DFT results

crystal  space group  case  method  remark  result
monoclinic ZrO2  -  pair made of a substitutional Ta impurity at the Zr site and a substitutional Hf impurity at the Zr site, charge 0, spin 1/2, about C1 symmetry, nucleus: O with 1 Ta at 2.01 Å and 2 Zr at 2.10 to 2.16 Å, 2.01 Å from the atom with the most spin  hybrid DFT (HSE06)  -  a_iso(¹⁷O) 4.62 MHz; anisotropic ¹⁷O hyperfine coupling constant b (A∥ = a + 2b) -2.70 MHz; oxygen-17 quadrupole coupling constant (QCC) -1.52 MHz; η_EFG 0.79; spin density integrated over the atom's Voronoi cell 0.026 electrons; s-projected spin magnetization within the atom's PAW sphere -0.001 electrons
baddeleyite-type HfO2  -  pair made of a substitutional Ta impurity at the Hf site and a substitutional Ba impurity at the Hf site, charge -2, spin 1/2, about C1 symmetry, nucleus: O with 1 Hf at 1.99 Å, 1 Ta at 1.99 Å and 1 Ba at 2.55 Å, 1.99 Å from the atom with the most spin  r2SCAN on HSE06 geometries  in a test radical the isotropic part was over 25% off the all-electron value  a_iso(¹⁷O) 1.46 MHz; anisotropic ¹⁷O hyperfine coupling constant b (A∥ = a + 2b) -3.33 MHz
hafnon (HfSiO4)  -  pair made of a Hf vacancy and antisite Si on the Hf sublattice, charge -1, spin 1/2, about C1 symmetry, nucleus: O with 1 Si at 1.70 Å and 1 Hf at 2.36 Å, with the most spin  DD-PBE0 on HSE06 geometries  -  a_iso(¹⁷O) -42.2 MHz; anisotropic ¹⁷O hyperfine coupling constant b (A∥ = a + 2b) -132 MHz; oxygen-17 quadrupole coupling constant (QCC) -14.9 MHz; spin density integrated over the atom's Voronoi cell 0.893 electrons
α-Al2O3  -  pair made of a substitutional Ge impurity at the Al site and a substitutional Ca impurity at the Al site, charge -1, spin 1/2, about C3 symmetry, nucleus: O with 4 Al at 1.82 to 2.00 Å, 4.23 Å from the atom with the most spin, mean of 3 alike  DD-PBE0 on HSE06 geometries  this charge is never the stable one  a_iso(¹⁷O) -5.71 MHz; anisotropic ¹⁷O hyperfine coupling constant b (A∥ = a + 2b) -0.76 MHz; oxygen-17 quadrupole coupling constant (QCC) 2.18 MHz; spin density integrated over the atom's Voronoi cell 0.005 electrons
ordered Hf0.5Zr0.5O2  Pc  pair made of an interstitial H atom and a substitutional Ti impurity at the Hf site, polar orthorhombic phase, Hf and Zr in alternate (001) planes, charge -2, spin 1/2, about C1 symmetry, nucleus: O with 2 Zr at 2.10 to 2.22 Å, 1 Ti at 2.14 Å and 1 Hf at 2.25 Å, 2.14 Å from the atom with the most spin  PBEsol on HSE06 geometries  -  a_iso(¹⁷O) 2.64 MHz; anisotropic ¹⁷O hyperfine coupling constant b (A∥ = a + 2b) -1.22 MHz; oxygen-17 quadrupole coupling constant (QCC) -1.56 MHz; spin density integrated over the atom's Voronoi cell 0.006 electrons
bixbyite In2O3  Ia-3  Mg on In's site next to Si on In's site, charge +1, spin 1/2, on the In site with 6 O at a mean 2.18 Å and the In site with 6 O at a mean 2.19 Å, about C1 symmetry, nucleus: O with 1 Mg at 2.13 Å and 2 In at 2.13 to 2.24 Å, with the most spin  hybrid DFT (HSE06)  a lower, rearranged state exists  a_iso(¹⁷O) -49.2 MHz; anisotropic ¹⁷O hyperfine coupling constant b (A∥ = a + 2b) -128 MHz; oxygen-17 quadrupole coupling constant (QCC) -13.7 MHz; η_EFG 0.17; spin density integrated over the atom's Voronoi cell 0.866 electrons; s-projected spin magnetization within the atom's PAW sphere 0.013 electrons
quartz (SiO2)  P3221  substitutional Ir impurity at the Si site, charge -1, spin 1, about C2 symmetry, nucleus: O with 1 Si at 1.60 Å and 1 Ir at 1.95 Å, 1.95 Å from the atom with the most spin, mean of 2 alike  DD-PBE0 on HSE06 geometries  -  a_iso(¹⁷O) -6.37 MHz; anisotropic ¹⁷O hyperfine coupling constant b (A∥ = a + 2b) -9.97 MHz; oxygen-17 quadrupole coupling constant (QCC) -4.96 MHz; spin density integrated over the atom's Voronoi cell 0.107 electrons
ZnGaInO4  P2/m  substitutional Ir impurity at the Ga site, Ga and Zn ordered in rows, charge 0, spin 1, about Cs symmetry, nucleus: O with 2 Zn at 1.96 Å, 1 Ga at 2.04 Å and 1 Ir at 2.10 Å, 2.1 Å from the atom with the most spin  r2SCAN on HSE06 geometries  in a test radical the isotropic part was over 25% off the all-electron value  a_iso(¹⁷O) -55.6 MHz; anisotropic ¹⁷O hyperfine coupling constant b (A∥ = a + 2b) -8.37 MHz
hexagonal La2O3  P-3m1  C on O's site, charge 0, spin 1, on the O site with 6 La at a mean 2.73 Å, about C2h symmetry, nucleus: O with 4 La at 2.37 to 2.43 Å, 3.14 Å from the atom with the most spin, mean of 4 alike  hybrid DFT (HSE06)  -  a_iso(¹⁷O) -2.16 MHz; anisotropic ¹⁷O hyperfine coupling constant b (A∥ = a + 2b) -1.53 MHz; oxygen-17 quadrupole coupling constant (QCC) -0.47 MHz; η_EFG 0.14; spin density integrated over the atom's Voronoi cell 0.026 electrons; s-projected spin magnetization within the atom's PAW sphere 0.001 electrons
rutile TiO2  -  pair made of an O vacancy and a substitutional Mg impurity at the Ti site, charge -1, spin 1/2, about C1 symmetry, nucleus: O with 3 Ti at 1.88 to 2.05 Å, 2.05 Å from the atom with the most spin, mean of 2 alike  r2SCAN on HSE06 geometries  in a test radical the isotropic part was over 25% off the all-electron value  a_iso(¹⁷O) 3.15 MHz; anisotropic ¹⁷O hyperfine coupling constant b (A∥ = a + 2b) -1.63 MHz
wurtzite ZnO  P63mc  Na on Zn's site next to a vacancy of O, charge 0, spin 1/2, about Cs symmetry, nucleus: O with 4 Zn at 1.93 to 2.01 Å, 3.24 Å from the atom with the most spin, mean of 2 alike  PBEsol on HSE06 geometries  this charge is never the stable one  a_iso(¹⁷O) -20.2 MHz; anisotropic ¹⁷O hyperfine coupling constant b (A∥ = a + 2b) -4.19 MHz; oxygen-17 quadrupole coupling constant (QCC) -0.79 MHz; spin density integrated over the atom's Voronoi cell 0.030 electrons
C-type Y2O3  -  pair made of an O vacancy and a substitutional Ca impurity at the Y site, charge 0, spin 1/2, on the Y site with 6 O at a mean 2.28 Å, about C1 symmetry, nucleus: O with 4 Y at 2.26 to 2.33 Å, 2.3 Å from the atom with the most spin  DD-PBE0 on HSE06 geometries  -  a_iso(¹⁷O) -8.91 MHz; anisotropic ¹⁷O hyperfine coupling constant b (A∥ = a + 2b) -1.91 MHz; oxygen-17 quadrupole coupling constant (QCC) -1.00 MHz; spin density integrated over the atom's Voronoi cell 0.035 electrons
tetragonal TiSrO3  -  substitutional Mo impurity at the Ti site, charge -1, spin 3/2, about C4h symmetry, nucleus: O with 1 Ti at 1.88 Å, 1 Mo at 2.02 Å and 4 Sr at 2.78 to 2.80 Å, 2.02 Å from the atom with the most spin, mean of 6 alike  PBEsol on HSE06 geometries  some of the distortion may be the host's own  a_iso(¹⁷O) 2.35 MHz; anisotropic ¹⁷O hyperfine coupling constant b (A∥ = a + 2b) 0.63 MHz; oxygen-17 quadrupole coupling constant (QCC) -0.90 MHz; spin density integrated over the atom's Voronoi cell 0.057 electrons
beta-Ga2O3  -  pair made of a substitutional Zn impurity at the Ga site and a substitutional N impurity at the O site, charge +3, spin 1/2, on the Ga site with 4 O at a mean 1.84 Å and the O site with 3 Ga at a mean 1.91 Å, about Cs symmetry, nucleus: O with 1 N at 1.36 Å and 2 Ga at 1.97 to 2.25 Å, 1.36 Å from the atom with the most spin, mean of 2 alike  hybrid DFT (HSE06)  -  a_iso(¹⁷O) -13.6 MHz; anisotropic ¹⁷O hyperfine coupling constant b (A∥ = a + 2b) -22.4 MHz; oxygen-17 quadrupole coupling constant (QCC) -11.7 MHz; η_EFG 0.77; spin density integrated over the atom's Voronoi cell 0.116 electrons; s-projected spin magnetization within the atom's PAW sphere 0.002 electrons
MgO  -  pair made of a Mg vacancy and a substitutional Ga impurity at the Mg site, charge +2, spin 3/2, about C2v symmetry, nucleus: O with 5 Mg at 2.13 to 2.23 Å, with the most spin, mean of 2 alike  hybrid DFT (HSE06)  -  a_iso(¹⁷O) -15.0 MHz; anisotropic ¹⁷O hyperfine coupling constant b (A∥ = a + 2b) -37.7 MHz; oxygen-17 quadrupole coupling constant (QCC) -14.2 MHz; η_EFG 0.01; spin density integrated over the atom's Voronoi cell 0.763 electrons; s-projected spin magnetization within the atom's PAW sphere 0.011 electrons
cubic diamond (C)  -  pair made of O on a lattice site and Ge on a lattice site, charge -1, spin 1/2, about C1 symmetry, nucleus: O with 1 C at 1.31 Å and 1 Ge at 1.71 Å, part of the defect, 1.88 Å from the atom with the most spin  r2SCAN on HSE06 geometries  in a test radical the isotropic part was over 25% off the all-electron value  a_iso(¹⁷O) -212 MHz; anisotropic ¹⁷O hyperfine coupling constant b (A∥ = a + 2b) -11.2 MHz
zircon-type ZrSiO4  -  pair made of an interstitial H atom and a substitutional La impurity at the Zr site, charge +1, spin 1/2, about C1 symmetry, nucleus: O with 1 Si at 1.68 Å, 1 Zr at 2.22 Å and 1 La at 2.58 Å, with the most spin  hybrid DFT (HSE06)  this charge is never the stable one  a_iso(¹⁷O) -59.9 MHz; anisotropic ¹⁷O hyperfine coupling constant b (A∥ = a + 2b) -80.4 MHz; oxygen-17 quadrupole coupling constant (QCC) -8.40 MHz; η_EFG 0.87; spin density integrated over the atom's Voronoi cell 0.505 electrons; s-projected spin magnetization within the atom's PAW sphere 0.011 electrons